Simulation summary

At the r2SCAN level, Mg2AgGaSe4 (space group I-42m) (+3.38% shear strain between [100] and [001]) shows a lowest zone-center optical phonon frequency (negative if imaginary) of 46.94 cm^-1, an average ε<sub>∞</sub> of 5.538 and a long-wavelength index of refraction (isotropic average) of 2.353.
At the HSE06 level, Ca<sub>2</sub>Ag<sub>2</sub>SeTeF<sub>2</sub> (space group P4mm) shows a lowest zone-center optical phonon frequency (negative if imaginary) of 49.64 cm^-1.
At the r2SCAN level, TaNi2Al (space group P4/mmm) shows a lowest zone-center optical phonon frequency (negative if imaginary) of 142.2 cm^-1.
According to HSE06+D3(BJ), AsNS<sub>2</sub>F<sub>6</sub> (space group C2/m) has a lowest zone-center optical phonon frequency (negative if imaginary) of 50.69 cm^-1.
At the PET-MAD-S 1.6 (machine-learned potential) level, SrCaMg<sub>4</sub>Si<sub>2</sub>Sn<sub>2</sub> (space group Amm2) shows a lowest zone-center optical phonon frequency (negative if imaginary) of 78.57 cm^-1.
At the r2SCAN level, BiCuSeO (space group P4/nmm) shows a lowest zone-center optical phonon frequency (negative if imaginary) of 39.81 cm^-1.
At the PBEsol level, Ca4PBiBr2 (space group P2/m) shows a lowest zone-center optical phonon frequency (negative if imaginary) of 17.79 cm^-1.
At the r2SCAN level, Ga<sub>2</sub>AlBSb<sub>4</sub> (space group P3m1) (ε<sub>biax</sub> = +2% in the (0001) plane, all other strains zero) shows a lowest zone-center optical phonon frequency (negative if imaginary) of 41.38 cm^-1.
According to PBEsol, TiSiO4 (space group I-4) has a lowest zone-center optical phonon frequency (negative if imaginary) of 20.25 cm^-1, an average ε<sub>∞</sub> of 2.598, a long-wavelength index of refraction (isotropic average) of 1.612 and a birefringence Δn (n<sub>e</sub> − n<sub>o</sub>) of 0.000.
According to GFN1-xTB (tight binding), PbGe8Si3 (space group P3m1) (+1.5% shear strain between [1-100] and [11-20]) has a lowest zone-center optical phonon frequency (negative if imaginary) of 19.90 cm^-1.
At the HSE06 level, BeCdSeTe (space group Pmm2) (+0.5% biaxial strain parallel to (100)) shows a lowest zone-center optical phonon frequency (negative if imaginary) of 69.09 cm^-1.
At the HSE06 level, NiAs-type IrSn (at 6 GPa) shows a lowest zone-center optical phonon frequency (negative if imaginary) of 116.6 cm^-1.